Calculated properties

r²SCAN+SOC predicts that a neutral Al-on-Ru antisite (site 1 of 2) in Ru3RhAl4 (I4/mmm) (40-atom cell) has a mean density of states in a window of roughly ±0.4 eV centred on E_F of 0.477 states/eV per atom.

DFT (PBEsol) predicts that AlNi3Ca2Si4 (P-4m2, #115) has a mean density of states in a window of roughly ±0.4 eV centred on E_F of 0.405 states/eV per atom.

hybrid DFT (HSE06) predicts that Au_Sc^{0} in AgAuPdSc (I-4m2, #119) (calculated in a cell of 32 atoms) has a mean density of states in a window of roughly ±0.4 eV centred on E_F of 0.341 states/eV per atom.

DFT (r2SCAN) predicts that Sn2In3CoCa3 (P-62m, #189) has a mean density of states in a window of roughly ±0.4 eV centred on E_F of 0.452 states/eV per atom.